Simulation summary

1. tetragonal Ba4SbTe2Cl (I4/mmm): HSE06 calculated bandgap 1.2 eV
2. LiTl2GaF6 (P-3m1), (11-20) surface, 5.9 Å film: r2SCAN+SOC (remark: doubtful: it includes the strain energy of another functional's geometry) γ_surf 0.1 J m⁻²
3. orthorhombic MoNi5 (Cmmm): vdW-DF-C09 (remark: doubtful: it includes the strain energy of another functional's geometry) enthalpy of formation -0.1 eV per atom
4. orthorhombic Ta4NbGe (Amm2): r²SCAN average nearest-neighbor distance around Ta (CN = 8) 2.839 Å